{"compound": "C", "space_group": "Fd-3m", "system": "Be on C's site next to Sn on C's site, charge -1, spin 1/2, about C3v symmetry", "method": "PBEsol on HSE06 geometries", "total beryllium spin population [electrons]": 0.20, "total carbon spin population [electrons]": 0.63, "total tin spin population [electrons]": 0.17}
{"compound": "gallium nitride (GaN)", "system": "Be on the Ga site, q = 0, S = 1/2, approximately C_3v symmetry", "method": "DFT-HSE06", "total beryllium spin population [electrons]": 0.01, "total gallium spin population [electrons]": -0.01, "total nitrogen spin population [electrons]": 1.01}